DFT results

According to PBEsol, W2MnPd9 in P4/mmm has a bulk elastic modulus of 215 GPa. According to MACE-MPA-0 (machine-learned potential), MgHg4Se2Te3 in R3m has a bulk elastic modulus of 37 GPa. At the SevenNet-0 (machine-learned potential) level, TiPtNiCd in I$\bar{4}$m2, #119 (remark: doubtful: it relaxed to a cell whose proportions differ from the given one's by over 8%) shows a bulk elastic modulus of 144 GPa. According to PET-OMat-S (machine-learned potential), Sc$_4$CoGa$_3$ in Pmm2, #25 has a bulk elastic modulus of 78 GPa. At the PET-OMAD-S (machine-learned potential) level, TlGeSbBr$_6$ in P312, #149 shows a bulk elastic modulus of 16 GPa. At the PET-OMat-S (machine-learned potential) level, LaPtGa2 in Cmmm shows a bulk elastic modulus of 87 GPa. According to PBEsol, TlNa$_2$Bi in Pmmn, #59 has a bulk elastic modulus of 24 GPa. According to rVV10, C8H6Se2 in P21/c has a bulk elastic modulus of 13 GPa. According to HSE06, InGa$_2$AlAs$_4$ in I$\bar{4}$, #82 has a bulk elastic modulus of 75 GPa. According to SevenNet-l3i5 (machine-learned potential), CeTeF in P6$_3$/mmc, #194 has a bulk elastic modulus of 51 GPa. At the PBEsol level, InSbO$_4$ (indium antimonate) in Cmcm, #63 shows a bulk elastic modulus of 59 GPa. According to MACE-MPA-0 (machine-learned potential), Sr$_2$LaTaO$_6$ in R$\bar{3}$, #148 has a bulk elastic modulus of 118 GPa. At the PBEsol level, Y2CoIn8 in P4/mmm (on the lattice of Sc2CoIn8) shows a bulk elastic modulus of 93 GPa. At the PBEsol level, Pb4CdSeTe4 in I4/mmm shows a bulk elastic modulus of 44 GPa. According to PBEsol, Ti$_5$Nb$_4$Al in P4/mmm, #123 has a bulk elastic modulus of 137 GPa. According to PET-MAD-S 1.6 (machine-learned potential), In$_3$GaAl$_2$N$_6$ in Cm, #8 has a bulk elastic modulus of 167 GPa.